Computed values

1. Mg4Ni9Ge6 in P6/mmm, No. 191: DFT (r2SCAN) magnetization M 0.00 Bohr magnetons per atom